First-principles data

DD-r²SCAN gives the Ge_Al-Mg_Al complex in α-Al₂O₃ in R-3c (most stable geometry for each charge state) (remark: not checked against measurements) a minimum principal component of the elastic dipole tensor for q = 0 (positive = expansive) of 7.5 eV, a median of the three elastic dipole tensor eigenvalues for the defect with charge 0 (positive when the crystal tends to expand) of 9.0 eV and a largest principal value of the elastic dipole tensor in charge state 0 (positive for lattice expansion) of 9.0 eV.

r2SCAN meta-GGA gives Si on C's site next to interstitial N in 4H-SiC in P63mc (in its lowest form at each charge) (remark: the pair may not be bound; not checked against measurements) a lowest principal value of the force dipole tensor at defect charge q = -1, Fermi level at the top of the valence band (positive when it dilates the crystal) of 29.8 eV, an intermediate principal component of the defect elastic dipole in charge state -1, Fermi energy at the valence-band maximum, positive for a defect that expands the host of 33.2 eV and a P_max(q = -1, EF = E_VBM), largest eigenvalue of the elastic dipole tensor (positive = expansion) of 48.5 eV.